Formula  Symmetry  Case  Method  Remark  Result
IrCr7  I4/mmm  -  PBEsol  doubtful  magnetic moment per atom 0.14 μB/atom
Ga2ScLa  P4/mmm  uniaxial [001] strain of +0.5%  r2SCAN  -  average volume per atom 22.5 Å3/atom